DFT results

| Formula | Space group | System | Theory | Remark | Result |
|---|---|---|---|---|---|
| HfO2 | Pca21 | Si on Hf's site next to Zr on Hf's site, charge -1, spin 1/2, about C1 symmetry, nucleus: O with 3 Hf at 2.08 to 2.14 Å, 2.61 Å from the atom with the most spin | DD-PBE0 on HSE06 geometries | the electron may be partly the host's own | ¹⁷O hyperfine coupling (Axx + Ayy + Azz)/3 -48.1 MHz; ¹⁷O anisotropic hfi parameter (A∥ − a)/2 -5.07 MHz; ¹⁷O quadrupole coupling constant -1.23 MHz; local spin population from Voronoi analysis 0.051 electrons |
| bixbyite In2O3 | #206 | complex of N on the O site and Al on the In site, charge +2, spin 1/2, on the In site with 6 O at a mean 2.19 Å, about C1 symmetry, nucleus: O with 1 Al at 1.96 Å and 3 In at 2.17 to 2.22 Å, 2.82 Å from the atom with the most spin | HSE06 | - | ¹⁷O hyperfine coupling (Axx + Ayy + Azz)/3 -9.58 MHz; ¹⁷O anisotropic hfi parameter (A∥ − a)/2 -3.70 MHz; ¹⁷O quadrupole coupling constant -1.27 MHz; asymmetry of the EFG tensor 0.88; local spin population from Voronoi analysis 0.021 electrons; net s-electron spin within the atom's projector augmented-wave sphere 0.001 electrons |
| ordered Hf0.5Zr0.5O2 | #7 | complex of a vacant O site and W on the Hf site, polar orthorhombic phase, Hf and Zr in alternate (001) planes, charge +3, spin 1/2, on the O site with 2 Hf and 2 Zr at a mean 2.19 Å, about C1 symmetry, nucleus: O with 1 W at 1.96 Å, 1 Hf at 2.07 Å and 1 Zr at 2.23 Å, 1.96 Å from the atom with the most spin | PBEsol on HSE06 geometries | - | ¹⁷O hyperfine coupling (Axx + Ayy + Azz)/3 1.68 MHz; ¹⁷O anisotropic hfi parameter (A∥ − a)/2 -4.74 MHz; ¹⁷O quadrupole coupling constant -1.72 MHz; local spin population from Voronoi analysis 0.039 electrons |
| monoclinic ZrO2 | P21/c | N on O's site next to N on O's site, charge +2, spin 1, on the O site with 3 Zr at a mean 2.09 Å and the O site with 3 Zr at a mean 2.09 Å, about C1 symmetry, nucleus: O with 3 Zr at 2.07 to 2.12 Å, 2.67 Å from the atom with the most spin | DD-PBE0 on HSE06 geometries | the ground state is unsure | ¹⁷O hyperfine coupling (Axx + Ayy + Azz)/3 -3.95 MHz; ¹⁷O anisotropic hfi parameter (A∥ − a)/2 -2.03 MHz; ¹⁷O quadrupole coupling constant -0.90 MHz; local spin population from Voronoi analysis 0.023 electrons |
| rutile (TiO2) | - | Ni on the Ti site, charge -1, spin 1/2, about C2h symmetry, nucleus: O with 2 Ti at 1.87 Å and 1 Ni at 2.05 Å, 2.05 Å from the atom with the most spin, mean of 2 alike | PBEsol on HSE06 geometries | - | ¹⁷O hyperfine coupling (Axx + Ayy + Azz)/3 -57.7 MHz; ¹⁷O anisotropic hfi parameter (A∥ − a)/2 -9.63 MHz; ¹⁷O quadrupole coupling constant -2.90 MHz; local spin population from Voronoi analysis 0.067 electrons |
| α-quartz GeO2 | #152 | Al on the Ge site, charge 0, spin 1/2, about C1 symmetry, nucleus: O with 1 Al at 1.72 Å and 1 Ge at 1.72 Å, 2.68 Å from the atom with the most spin | r2SCAN on HSE06 geometries | HSE06, which gave the structure, may spread the hole too far; in a test radical the isotropic part was over 25% off the all-electron value | ¹⁷O hyperfine coupling (Axx + Ayy + Azz)/3 -23.2 MHz; ¹⁷O anisotropic hfi parameter (A∥ − a)/2 -28.8 MHz |
| HfSiO4 | #141 | complex of F on the O site and B on the Si site, charge +1, spin 1/2, about Cs symmetry, nucleus: O with 1 B at 1.43 Å and 2 Hf at 2.38 to 2.50 Å, with the most spin | r2SCAN on HSE06 geometries | in a test radical the isotropic part was over 25% off the all-electron value | ¹⁷O hyperfine coupling (Axx + Ayy + Azz)/3 -80.8 MHz; ¹⁷O anisotropic hfi parameter (A∥ − a)/2 -98.9 MHz |
| rock salt MgO | - | complex of a vacant Mg site and Al on the Mg site, charge +1, spin 1, about C2v symmetry, nucleus: O with 5 Mg at 2.02 to 2.06 Å, 3.05 Å from the atom with the most spin, mean of 2 alike | HSE06 | - | ¹⁷O hyperfine coupling (Axx + Ayy + Azz)/3 -3.26 MHz; ¹⁷O anisotropic hfi parameter (A∥ − a)/2 -2.62 MHz; ¹⁷O quadrupole coupling constant -0.65 MHz; asymmetry of the EFG tensor 0.86; local spin population from Voronoi analysis 0.057 electrons; net s-electron spin within the atom's projector augmented-wave sphere 0.001 electrons |
| corundum (Al2O3) | - | complex of Ge on the Al site and Ge on the Al site, charge +1, spin 1/2, about C3 symmetry, nucleus: O with 4 Al at 1.85 to 1.97 Å, 4.19 Å from the atom with the most spin, mean of 3 alike | HSE06 | this charge is never the stable one | ¹⁷O hyperfine coupling (Axx + Ayy + Azz)/3 -4.12 MHz; ¹⁷O anisotropic hfi parameter (A∥ − a)/2 -0.59 MHz; ¹⁷O quadrupole coupling constant 2.24 MHz; asymmetry of the EFG tensor 0.28; local spin population from Voronoi analysis 0.003 electrons; integrated p spin density inside the atomic PAW sphere 0.002 electrons |
| beta-Ga2O3 | #12 | vanadium on the Ga site, charge +1, spin 1/2, on the Ga site with 6 O at a mean 2.00 Å, about Cs symmetry, nucleus: O with 2 Ga at 1.87 to 2.01 Å and 1 V at 1.88 Å, 1.88 Å from the atom with the most spin, mean of 2 alike | DD-PBE0 on HSE06 geometries | - | ¹⁷O hyperfine coupling (Axx + Ayy + Azz)/3 5.33 MHz; ¹⁷O anisotropic hfi parameter (A∥ − a)/2 -5.06 MHz; ¹⁷O quadrupole coupling constant 3.02 MHz; local spin population from Voronoi analysis 0.004 electrons |
| α-quartz SiO2 | #154 | complex of S on the O site and N on the O site, charge 0, spin 1/2, about C1 symmetry, nucleus: O with 2 Si at 1.61 to 1.62 Å, 3.12 Å from the atom with the most spin | DD-PBE0 on HSE06 geometries | - | ¹⁷O hyperfine coupling (Axx + Ayy + Azz)/3 -3.13 MHz; ¹⁷O anisotropic hfi parameter (A∥ − a)/2 -1.12 MHz; ¹⁷O quadrupole coupling constant -5.56 MHz; local spin population from Voronoi analysis 0.007 electrons |
| zircon (ZrSiO4) | - | Al on the Si site, charge +1, spin 1, about C2 symmetry, nucleus: O with 1 Si at 1.63 Å and 2 Zr at 2.14 to 2.28 Å, 2.81 Å from the atom with the most spin, mean of 2 alike | r2SCAN on HSE06 geometries | a lower, rearranged state exists; in a test radical the isotropic part was over 25% off the all-electron value | ¹⁷O hyperfine coupling (Axx + Ayy + Azz)/3 -2.24 MHz; ¹⁷O anisotropic hfi parameter (A∥ − a)/2 -3.18 MHz |
| cubic Y2O3 | Ia-3 | Ca on Y's site next to F on O's site, charge +1, spin 1/2, on the Y site with 6 O at a mean 2.28 Å, about C1 symmetry, nucleus: O with 4 Y at 2.24 to 2.34 Å, 2.84 Å from the atom with the most spin | r2SCAN on HSE06 geometries | in a test radical the isotropic part was over 25% off the all-electron value | ¹⁷O hyperfine coupling (Axx + Ayy + Azz)/3 -12.9 MHz; ¹⁷O anisotropic hfi parameter (A∥ − a)/2 -15.6 MHz |